With rev-vdW-DF2//r2SCAN+rVV10, we obtain for the reaction Mo(CO)6 → Mo(CO)5* + CO at a full inhibitor layer of HCOOH (bound by HCOOH + OH* → CHO2* + H2O; 4.1 per nm²) on amorphous SiO2 with 4.1 OH per nm² (1.45 nm² cell) (remark: not checked against measurements; an unconfirmed saddle; one patch of a glass that a learned potential made; the slab has a lower form) a transition-state energy referenced to the reactants at infinite separation of 1.06 eV, an energy barrier with respect to the adsorbed state of 1.50 eV and a transition-state energy difference between the inhibited and uninhibited surfaces (inhibited − uninhibited, each at its best site) of 0.54 eV.
With optB88-vdW//r2SCAN+rVV10, we obtain for the reaction O-[C4H12NSi]* + Mo(NtBu)2(NMe2)2 → O-Mo(NtBu)2(NMe2)* + [C4H12NSi]NMe2 (Mo(NtBu)2(NMe2)2 = bis(tert-butylimido)bis(dimethylamido)molybdenum) at a full inhibitor layer of bis(dimethylamino)dimethylsilane (bound by SiMe2(NMe2)2 + H* → SiC4H12N* + C2H7N; 1.8 per nm²), less one molecule per cell, on amorphous Al₂O₃ film surface with an areal OH density of 7.2/nm² (supercell area of 1.11 nm²) (remark: not checked against measurements; an unconfirmed saddle; one patch of a glass that a learned potential made; other bonds change too; the slab has a lower form) a transition-state energy referenced to the reactants at infinite separation of 0.11 eV.
Calculations on the reaction MoCl5 → MoCl4* + Cl* at a full inhibitor layer of (dimethylamino)trimethylsilane (bound by SiMe3(NMe2) + H* → SiC3H9* + C2H7N; 2.5 per nm²) on amorphous HfO₂ film surface with an areal OH density of 6.7/nm² (supercell area of 1.19 nm²) with optB88-vdW//r2SCAN+rVV10 (remark: not checked against measurements; one patch of a glass that a learned potential made) yield a transition-state energy referenced to the reactants at infinite separation of 0.33 eV, an energy barrier with respect to the adsorbed state of 1.25 eV, a transition-state energy difference between the inhibited and uninhibited surfaces (inhibited − uninhibited, each at its best site) of 2.69 eV and a reaction energy with the products still adsorbed, referenced to the separated reactants of 0.06 eV.
Calculations on the reaction N-H* + HfCpCl3 → N-Hf(C5H5)Cl2* + HCl (HfCpCl3 = trichloro(cyclopentadienyl)hafnium) at a full inhibitor layer of acetylacetone (enol) (bound by Hacac + NH2* → C5H7O2* + NH3; 3.4 per nm²), less one molecule per cell, on a-Si₃N₄ with 4.3 NH₂/nm² and 4.3 NH/nm² (supercell area of 1.16 nm²) with HSE06-D3(BJ)//r2SCAN+rVV10 (remark: not checked against measurements; from a constrained structure, not a true saddle; its edge-sharing tetrahedra may be unusually reactive; one patch of a glass that a learned potential made; the slab has a lower form) yield a transition-state energy referenced to the reactants at infinite separation of 1.19 eV, an energy barrier with respect to the adsorbed state of 2.17 eV and a transition-state energy difference between the inhibited and uninhibited surfaces (inhibited − uninhibited, each at its best site) of 2.07 eV.
Calculations on the reaction Ru(EtCp)2 → C14H17Ru* + H* (by C-H scission; Ru(EtCp)2 = bis(ethylcyclopentadienyl)ruthenium) at a full inhibitor layer of diethyl sulfide (bound by Et2S → C2H5S* + C2H5*; 2.5 per nm²) on clean Ru(0001) (supercell area of 1.57 nm²) with optB88-vdW//r2SCAN+rVV10 (remark: not checked against measurements; an unconfirmed saddle; the inhibitors move aside, over an unknown barrier) yield a transition-state energy referenced to the reactants at infinite separation of 0.52 eV, an energy barrier with respect to the adsorbed state of 1.54 eV and a transition-state energy difference between the inhibited and uninhibited surfaces (inhibited − uninhibited, each at its best site) of 2.19 eV.
With rev-vdW-DF2//r2SCAN+rVV10, we obtain for the reaction Hf(NMe2)4 → C8H23HfN4* + H* (by C-H scission; Hf(NMe2)4 = tetrakis(dimethylamido)hafnium) at a full inhibitor layer of butanethiol (bound by BuSH → C4H9S* + ½ H2; 5.6 per nm²), less one molecule per cell, on bare Cu(110) (1.08 nm² cell) (remark: not checked against measurements; the inhibitors move aside, over an unknown barrier) a transition-state energy referenced to the reactants at infinite separation of 1.48 eV and an energy barrier with respect to the adsorbed state of 2.15 eV.
Calculations on the reaction Si-OH + HF → Si-F + H2O of one molecule with one Si-OH bond in amorphous SiO2 with one OH group to six Si (modelled as Si36O75H6) (at one 1.61 Å bond picked as typical, with the attacked Si bonded to 4 O, and the leaving O to 1 H and 1 Si at an angle of 119° to the bond) with r2SCAN on r2SCAN+rVV10 geometries (remark: barely checked against measurements; the glass is a bond-switching model; probably about 0.2 eV too low, to judge by coupled cluster on molecules; a higher saddle may lie on the way) yield a barrier height ΔE‡ relative to the infinitely separated molecule and glass of 0.77 eV and a ΔE‡ relative to the molecule's lowest minimum beside the bond of 1.08 eV.
With optB88-vdW//r2SCAN+rVV10, we obtain for the reaction [C5H14NSi]* + HfI4 → I* + [C5H14NSi]HfI3* at a full inhibitor layer of (dimethylamino)trimethylsilane (bound by SiMe3(NMe2) → SiC5H14N* + ½ H2; 2.0 per nm²) on bare W(110) (1.48 nm² cell) (remark: not checked against measurements; the top may be a constrained point on the way into the layer) a transition-state energy referenced to the reactants at infinite separation of 0.66 eV and an energy barrier with respect to the adsorbed state of 1.29 eV.
With rev-vdW-DF2 on r2SCAN+rVV10 geometries, we obtain for the reaction Si-CH3 + H2O → Si-OH + CH4 of one molecule with one Si-CH3 bond in hydrogenated amorphous silicon carbonitride (a-SiCN:H, 39 at.% H, Si₃₆N₂₂C₂₈H₅₄ cell) (minimum over the sampled bonds of this type) (remark: barely checked against measurements; the glass is a bond-switching model; probably about 0.2 eV too low, to judge by coupled cluster on molecules) a barrier height ΔE‡ relative to the infinitely separated molecule and glass of 1.30 eV.
Calculations on the reaction MoCl5 → MoCl4* + Cl* on hydroxylated monoclinic ZrO2(-111), with 4.5 bridging OH per nm² (1.33 nm² cell) with r2SCAN+rVV10 (remark: this method missed its lab check on barriers; an unconfirmed saddle; other bonds change too; the saddle may be that of another motion) yield a transition-state energy referenced to the reactants at infinite separation of -2.94 eV.
With optB88-vdW//r2SCAN+rVV10, we obtain for the reaction MoOCl4 → MoOCl3* + Cl* at a full inhibitor layer of pyridine (bound by pyridine → C5H4N* + ½ H2; 4.6 per nm²) on clean Mo(110) (supercell area of 1.54 nm²) (remark: not checked against measurements; a higher saddle may lie on the way; the top may be a constrained point on the way into the layer) a transition-state energy referenced to the reactants at infinite separation of -0.39 eV.
With optB88-vdW//r2SCAN+rVV10, we obtain for the reaction Mo(cht)(CO)3 → Mo(cht)(CO)2* + CO* (Mo(cht)(CO)3 = tricarbonyl(cycloheptatriene)molybdenum) on bare C54-TiSi₂(001) slab (supercell area of 1.57 nm²) (remark: r2SCAN+rVV10 missed its lab check on barriers; a structure isn't fully relaxed; its electronic state is in doubt; other bonds change too; the slab has a lower form) a transition-state energy referenced to the reactants at infinite separation of -2.71 eV.
Calculations on the reaction MoOCl4 → MoOCl3* + Cl* on clean Co(0001) (supercell area of 0.84 nm²) with optB88-vdW//r2SCAN+rVV10 (remark: r2SCAN+rVV10 missed its lab check on barriers; a lower path may exist; its electronic state is in doubt) yield a transition-state energy referenced to the reactants at infinite separation of -3.27 eV.
Calculations on the reaction Al-N + H2 → Al-H + H-N of one molecule with one Al-N bond in AlN glass (reaction at one typical 1.97 Å bond, where the attacked Al has 4 N ligands and the departing N binds 4 Al at 89°, 107° and 112° to that bond) with PBE0-D3(BJ) on r2SCAN+rVV10 geometries (remark: barely checked against measurements; a learned potential made the glass; other bonds change too; probably about 0.2 eV too low, to judge by coupled cluster on molecules; the search is unsure in glasses with a metal; leaves out any barrier to the bond's final parting) yield a barrier height ΔE‡ relative to the infinitely separated molecule and glass of 2.27 eV and a ΔE‡ relative to the molecule's lowest minimum beside the bond of 1.20 eV.
With RPBE//r2SCAN+rVV10, we obtain for the reaction NH3(g) → NH2* + H* (dissociative adsorption) at two neighbouring top atoms (bare Si and bare Si) on otherwise hydrogen-covered 4H-SiC(0001) (surface supercell of 0.98 nm²) (remark: r2SCAN+rVV10 missed its lab check on barriers; a spin crossing wasn't calculated; its electronic state is in doubt) an apparent barrier referenced to separated reactants of -1.11 eV.
Calculations on the reaction RuCp2 → C10H9Ru* + H* (by C-H scission, with the H going to the surface's N; RuCp2 = bis(cyclopentadienyl)ruthenium) at a full inhibitor layer of acetylacetone (enol) (bound by Hacac → C5H7O2* + ½ H2; 3.4 per nm²) on clean TiN (100) facet (supercell area of 1.78 nm²) with rev-vdW-DF2//r2SCAN+rVV10 (remark: not checked against measurements; from a constrained structure, not a true saddle) yield a transition-state energy referenced to the reactants at infinite separation of 5.21 eV, an energy barrier with respect to the adsorbed state of 5.72 eV and a transition-state energy difference between the inhibited and uninhibited surfaces (inhibited − uninhibited, each at its best site) of 4.79 eV.